Compound & Symmetry & System & Functional & Four-phonon contribution to the total scattering rate of heat-carrying phonons at 300 K (BTE, r2SCAN) [%] & Phonon mean-free-path at a normalised accumulated thermal conductivity of 0.5 at 300 K (Peierls–Boltzmann equation, r²SCAN) [nm] \\
\hline
MnSr2O4 & I4/mmm & temperature: 300 & DFT (r2SCAN) & 5.6 & 47.9 \\
YPtBi & F-43m & temperature: 300 & r2SCAN+rVV10 & 6.3 & 55.7 \\